Q: What does r2SCAN give for mercury-site gold (AuHg) in tetragonal CsLiHgTe2 (I-4m2) (site fraction 1/5)?
A: The calculated widest gap near the Fermi level is 1.105 eV and the calculated gap between filled and empty levels is 0.000 eV.

Task: estimate the HISS result for tungsten-site ruthenium (RuW) in tetragonal barium tungstate (10% Ru-doped).
Answer: calculated widest gap near the Fermi level 3.580 eV, calculated gap between filled and empty levels 3.580 eV, net spin moment of the cell 2 μB and largest spin moment on one atom 1.003 μB

Task: estimate the HSE06@PBE result for neutral antisite chlorine on the phosphorus sublattice (ClP) in hexagonal Ba2TlPCl2 (P-6m2) (calculated in a cell of 24 atoms).
Answer: calculated widest gap near the Fermi level 0.817 eV and calculated gap between filled and empty levels 0.525 eV

Task: estimate the Hartree-Fock result for tetragonal RbBC4N4 (rubidium tetracyanoborate) (I41/a).
Answer: calculated widest gap near the Fermi level 15.67 eV and calculated gap between filled and empty levels 15.67 eV

Task: estimate the HSE06 result for zinc-site magnesium (MgZn) in ilmenite-type zinc metasilicate (site fraction 1/14).
Answer: calculated widest gap near the Fermi level 6.033 eV and calculated gap between filled and empty levels 6.033 eV

Q: What does rev-vdW-DF2 give for tetragonal Zr2Pt2GaBi (I-42d)?
A: The calculated widest gap near the Fermi level is 0.936 eV and the calculated gap between filled and empty levels is 0.936 eV.

Task: estimate the RS-DDH result for Al6BP7 (R3m).
Answer: calculated widest gap near the Fermi level 1.853 eV and calculated gap between filled and empty levels 1.853 eV

Task: estimate the AM05 result for CaCu2O4 (Pmna).
Answer: calculated widest gap near the Fermi level 0.762 eV and calculated gap between filled and empty levels 0.762 eV